unsupported (011) nanosheet comprising 8 cationic layers of orthorhombic Pca21-ZrO2, 1×2 slab, polar c axis, 3 added F⁻ at the positive face and as many F on O sites at the negative face per 76 Å² cell / LDA on r2SCAN+rVV10 geometries (remark: not checked against measurements; includes the effect of the field from its faces' net charge; it may have no barrier to the lower form; rough, as the bare film leaves this phase; only metastable) / energy change from the bare film (per pair of charges put on the faces, taking up HF and giving off H2O, negative if favorable) -2.126 eV